Ni2Al3 (P-3m1), 0.2 at.% excess Al by RPBE + dilute-defect thermodynamics (remark: the same calculation in r2SCAN missed its lab check on diffusion in compounds; a lower path may exist) -> Q_eff ⊥ c (300 °C, Al antisite-vacancy pair, formation + migration) 2.23 eV, Q_eff ⊥ c (300 °C, Ni antisite-vacancy pair, formation + migration) 6.56 eV, Q2V,eff (⟂ c, 300 °C), E_f,2V + Em,2V 3.99 eV
non-crystalline In–Ga–Zn oxide with [In]:[Ga]:[Zn] = 4:2:3, Zn atom (neighbours O at 1.97, 1.98, 2.00 and 2.16 Å; nearest metal Zn at 2.83 Å; 2.3 Å from the defect) at an O vacancy (charge +2; the missing O was bonded to 2 In and 2 Zn; nearest metals Zn at 2.3 Å, In at 2.5 Å, Zn at 2.6 Å, In at 3.1 Å and In at 3.3 Å) by r2SCAN (remark: such values missed their lab check; a learned potential made the glass; the sign means little, as η is near 1) -> nuclear quadrupole coupling constant C_Q of ⁶⁷Zn -12.2 MHz, EFG asymmetry parameter η 0.90
180° domain wall on the (010) plane of Pca2_1 ZrO2, with the tetragonal pattern reversed and the polar layers shifted by half a cell, strained across the polar axis by -1.5% along a and 0% along b by PBEsol (remark: not checked against measurements) -> ΔP across the wall (O staying in its cation tetrahedron) 113.1 μC/cm2
low-density amorphous structure of InGaZnO4 at 5.24 grams per cubic centimetre, O atom (neighbours Ga at 1.86 Å (which has 4 O), Ga at 1.86 Å (4 O), Ga at 1.88 Å (4 O)), defect-free, quenched sample 7 by r2SCAN ΔSCF (remark: not checked against measurements; a learned potential made the glass) -> oxygen 1s core-level binding energy minus its mean value in the film without defects 0.82 eV
gas-phase dissociative electron attachment e⁻ + 1,3-C4H6 → CH2CHCCH2 + H⁻, parent molecule: 1,3-butadiene by CCSD(T)//ωB97X-D3(BJ) (remark: not checked against measurements) -> thermochemical reaction threshold ΔE(0 K) 3.59 eV
wz-GaN with a cation-site La concentration of 8.33%, (0001) film at +3% biaxial strain, one quasi-random Ga44La4N48 cell, lowest unconstrained path found for polarization reversal in 48 formula units by HSE06 on r2SCAN+rVV10 geometries -> calculated Eg (at the transition state) 2.48 eV
Ge (Fd-3m) doped with 1.85 at.% substitutional In (8.1×10²⁰ cm⁻³), periodic array of neutral dopants, at the undoped r2SCAN lattice, no spin-orbit coupling, conduction band edge taken at L by HSE06 on r2SCAN geometries (remark: not checked against measurements) -> EV − EF (undoped host with the same number of holes in jellium) 0.367 eV
L21 AlPd2Sc, averaged over orientations, single crystal with fully diffuse surfaces by RPBE + a Boltzmann size-effect model (remark: not checked against measurements; its bulk resistivity comes from a calculation that missed its lab check; the lattice has imaginary phonons at 295 K in one or more functionals) -> thin-film resistivity at 295 K and 5 nm thickness 32.4 μΩ-cm, thin-film resistivity at 295 K and 10 nm thickness 26.7 μΩ-cm, thin-film resistivity at 295 K and 20 nm thickness 23.9 μΩ-cm, thin-film resistivity at 295 K and 50 nm thickness 22.4 μΩ-cm
amorphous indium zinc oxide with an atomic In:Zn ratio of 1:1, In atom (bonded to 6 O; 3.18 Å from the defect) at interstitial H (charge -1; as H on metal; nearest metals In at 1.8 Å, Zn at 2.3 Å, Zn at 2.6 Å, Zn at 2.7 Å and In at 3.2 Å) by LAK on r2SCAN geometries (remark: such values missed their lab check, which had only other elements; a learned potential made the glass; usually not the lowest form at this charge) -> ¹¹⁵In nuclear quadrupole coupling constant (C_Q) -116 MHz
intermediate in the aqueous cleavage of the Si-C bond of Si(OH)3-CH2OH (a cluster model of a low-k film, as made or after a plasma) by acid hydrolysis with H3O⁺, 3 further explicit waters, etchant at 1 mol/L, dissociative path; at this point: with the bond broken and nothing in its place by ωB97M-V/SMD//B3LYP-D4 -> partial charge on the central Si from IAO population analysis 2.00 e, IAO partial charge of the leaving carbon atom -0.21 e
Mo(110) (clean surface), Al atom (in C4H10Al; bonded to 2 C, and to 4 Mo of the surface) of reacted AlEt3 (split into C4H10Al (on Mo) and C2H5 (on Mo)), coverage 0.89 per nm² by RPBE ΔSCF on r2SCAN+rVV10 geometries (remark: not checked against measurements; other products may be lower) -> core-level Al 2p3/2 binding-energy shift (relative to Al bonded to 3 C in gaseous AlEt3, after adding the adsorbate-free surface's work function) -2.20 eV
transition state of the gas-phase addition Nb((CH3)3CN)(N(CH3)2)3 + H2 → NbH((CH3)3CNH)(N(CH3)2)3, singlet path by ωB97X-D3(BJ) -> imaginary-mode wavenumber (magnitude) 1451 cm-1, d(Nb–H) of the additional bond between the reactants 1.92 angstrom, Mayer bond order of the extra niobium–hydrogen bond connecting the two reactant fragments 0.28, overall charge on the first reactant's atoms by Hirshfeld (stockholder) partitioning 0.09 e
hydroxyl-covered (0001) face of alpha-Al2O3 bearing 15.3 bridged OH groups per square nanometre, N atom (in C4H12NSi; bonded to 2 C and Si; accepting an H bond from O) of the adsorbed product of the step O-H* + SiMe2(NMe2)2 → O-SiMe2(NMe2)* + HNMe2, coverage 0.73 per nm² by r2SCAN ΔSCF on r2SCAN+rVV10 geometries (remark: its lab check passed, but had no case like this; the product may have lower forms) -> N 1s BE (vs. E_vac of the adsorbate-free surface, one-point calibration to experiment) 402.95 eV
HF + Si(OH)(NHSiH3)3 → SiH3(NH2) + SiF(OH)(NHSiH3)2 (in water), undissociated molecules at 1 mol/L in pure water, no explicit solvent by DLPNO-CCSD(T)/CBS//B3LYP-D4 plus ωB97M-V/SMD solvation (remark: checked against only a few measurements; the continuum hydrates HF too weakly) -> ΔG at 25 °C -74.7 kJ/mol
V_O in a-In-Ga-Zn-O (In:Ga:Zn = 1:1:2), 162-atom sample no. 7, Fermi level at the conduction band minimum, against ½O2 by DD-PBE0 (remark: a learned potential made the glass; not checked against measurements; corrected for the glass's own relaxation) -> formation energy of the most stable site plus percolation barrier for migration, charge +2 4.78 eV
monoclinic Ga2O3, C-H pair (C(O)–H(i)), charge 0, spin 1/2, on the O site with 3 Ga at a mean 1.91 Å, about Cs symmetry, nucleus: H with 1 C at 1.08 Å, part of the defect, 1.08 Å from the atom with the most spin by r2SCAN on HSE06 geometries (remark: this charge is never the stable one) -> ¹H Fermi contact coupling -43.5 MHz, axial component b of the ¹H hyperfine tensor (with A∥ = a + 2b) -15.5 MHz, Voronoi spin population of the atom 0.046 electrons
vacancy-compensated La-doped ZrO2 (monoclinic, P21/c) with 6.25% La on cation sites and 1.56% vacancies on O sites, clamped to the polar phase's (111) plane at 0% biaxial strain, in its own lowest orientation, one quasi-random Zr30La2O63 cell by r2SCAN (remark: not checked against measurements) -> min(apc, bpc, cpc) 4.984 angstrom, length of the middle pseudocubic axis 5.134 angstrom, longest pseudocubic lattice parameter 5.329 angstrom
elementary step Ta((CH3)3CNH)(NH3)* → Ta(NH3)* + (CH3)3CNH* over ε-TaN(10-11) with N termination by optB88-vdW//rev-vdW-DF2 (remark: this method puts whole depositions too far uphill) -> surface reaction energy ΔE, each adsorbate in its own cell 0.00 eV
clean (010)-oriented NiSi surface (Pnma convention, b shorter than a and c), Cl atom (bonded to Zr, and to Ni of the surface) of intact adsorbed ZrCl4, coverage 0.89 per nm² by r2SCAN on r2SCAN+rVV10 geometries (remark: the thin slab distorts; the surface is metastable, as it has a lower form; a bond of the surface opens) -> ground-state Bader charge of Cl -0.59 e, Bader charge of Cl with the core hole (hole charge included) -0.03 e, adsorbate's uptake of Bader electrons in response to core ionisation (overstates the charge transfer) 0.64
H2(ads) → 2 H(ads) on Rh(111) covered with 3.0 PF3 nm⁻², 1.01 nm² cell by harmonic transition-state theory on optB88-vdW//rev-vdW-DF2 (remark: the same calculation in rev-vdW-DF2 missed its lab check on clean surfaces' barriers) -> log10 of the reverse rate constant in s⁻¹ at 300 °C, per site at unit coverages 9.6, log10(reaction probability per collision from the gas) at 300 °C, site blocking by the layer ignored 0.0
the Σ3 (111)[1-10] symmetric tilt grain boundary in diamond-cubic Ge by HSE06 (remark: not checked against measurements) -> grain boundary energy 0.036 J m-2
monoclinic HfO2 (P21/c), interstitial W, charge +1, spin 1/2, about C1 symmetry, nucleus: Hf with 7 O at 2.04 to 2.26 Å, 4.94 Å from the atom with the most spin by r2SCAN on HSE06 geometries (remark: hardly checked against measurements for such a metal; the isotropic part lacks core polarization) -> A_iso(¹⁷⁷Hf) 18.5 MHz, ¹⁷⁷Hf dipolar HFC A_dip (A∥ = A_iso + 2A_dip) 0.98 MHz
SiHBr⁺ + H + 2e⁻ channel in electron ionization of gaseous SiH2Br by ωB97M-V//ωB97X-D3(BJ) (remark: not checked against measurements) -> thermochemical reaction threshold ΔE(0 K) 11.38 eV
bare W(110) versus methylated amorphous SiO2 (SiOCH model) with 2.8 Si-CH3 per nm² and 1.4 OH per nm², initial uptake of bis(ethylcyclopentadienyl)ruthenium after the inhibitor trimethoxy(propyl)silane (100 Pa; a full layer wherever it stays), precursor at 10 Pa by transition-state theory on rev-vdW-DF2//r2SCAN+rVV10 (no better than guessing on published processes) (remark: this method missed its lab check on sticking probabilities; first steps on ideal surfaces, not a film's selectivity; one patch of a glass that a learned potential made; the limits are for a further step that takes 1 s or no time; the slab may have a lower form; this approach missed its lab check on selectivity) -> log10 uptake-rate ratio, W(110) over SiOCH, at 150 °C (lower bound) 10.0, upper limit of log10 of the uptake rate on W(110) over that on SiOCH at 150 °C 13.0
methylated amorphous SiO2 (a model of SiOCH), with 2.8 Si-CH3 and 1.4 OH per nm², carrying the product of O-H* + RuCpEt(CO)2 → O-RuEt(CO)2* + CpH, reaction RuEt(CO)2* + H2 → RuH(CO)2* + C2H6, 1.45 nm² cell by rev-vdW-DF2//r2SCAN+rVV10 (remark: not checked against measurements; one patch of a glass that a learned potential made; the slab may have a lower form) -> apparent barrier (transition state vs. separated reactants) 0.10 eV, ΔEr for forming the adsorbed products from the non-interacting reactants -0.78 eV, E(separated products) − E(separated reactants) -0.57 eV, gaseous product desorption energy 0.21 eV
cyclo[C(C(CH2)2)CHCHC(CH3)CHCH] adsorbed on Ru(10-15) by rev-vdW-DF2 (remark: this method missed its lab check) -> ΔE_form (ref. CH4(g) and H2(g)) 6.22 eV
H abstraction from adsorbed cyclo[C(CH2CH3)(SiH)CHCHCHCH] giving adsorbed cyclo[C(CH2CH3)(Si)CHCHCHCH] and adsorbed H on Ru/Si-terminated CsCl-type RuSi(110) by optB88-vdW//rev-vdW-DF2 (remark: the same calculation in rev-vdW-DF2 missed its lab check) -> activation barrier relative to the adsorbed reactant 0.69 eV
gas-phase dissociation Ru(acac)(CO) → Ru(CO) + acac, acac: acetylacetonato by PBE0-D3(BJ)//ωB97X-D3(BJ) (remark: not checked against measurements) -> bond dissociation energy D_0 3.76 eV
the reactant complex of the gas-phase ligand exchange Ti(CH3)Cl3 + AlH3 → TiHCl3 + AlH2(CH3), singlet by r2SCAN-D4//ωB97X-D3(BJ) (remark: not checked against measurements) -> relative enthalpy at 298 K (vs. separated reactants) -84.5 kJ/mol
near-interfacial V_O defect with one N atom added, a-Al2O3 on a-In3GaZn2O8, 0.4 Å into the amorphous Al2O3 from interface 2 by TASK (remark: one site in one model; shallow levels aren't counted; includes a wider rearrangement of the stack) -> equilibrium trap charge state with EF at Ev of a-In3GaZn2O8 4 e, stable charge q with the Fermi energy at the amorphous In3GaZn2O8 conduction-band edge -1 e
InP (F-43m) with Cd on 3.12% of the In sites (6.1×10²⁰ cm⁻³), periodic array of neutral dopants, at the undoped r2SCAN+rVV10 lattice, no spin-orbit coupling by r2SCAN (remark: not checked against measurements) -> root-mean-square matrix element for hole scattering by dopants, multiplied by the cell volume, at wavevector transfer 0.53 Å⁻¹ and 0.23 eV from the band edge 53 eV Å³
freestanding Hf0.5Zr0.5O2 membrane with (011) faces and 8 cation layers, derived from the polar oIII polymorph (Pca2_1), polar axis c, Hf and Zr in alternate planes, with 1 H2O taken up on each face per 37 Å² cell by r2SCAN on r2SCAN+rVV10 geometries (remark: not checked against measurements; includes the effect of the field from its faces' net charge; it may have no barrier to the lower form; only metastable) -> slab energy in excess of the bulk crystal and free H2O at 0 K, divided by the total area of both surfaces 0.954 J m-2, E_rel w.r.t. monoclinic P21/c bulk and H2O(g) at 0 K 333.6 meV per cation